Simulation summary

When SrCaRu2O6 (P4/mmm) (on the lattice of SrCaSn2O6) is calculated with hybrid DFT (HSE06), the net moment is 0.4 μB per atom.
We ran DFT (r2SCAN) on Br6CdCrK (P312) (+1% biaxial strain parallel to (0001)) and found that its largest spin moment on one atom is 3.040 μB, its energy relative to the unstrained cell is 0.793 meV/atom and its mean in-plane stress, positive in tension is 0.412 GPa.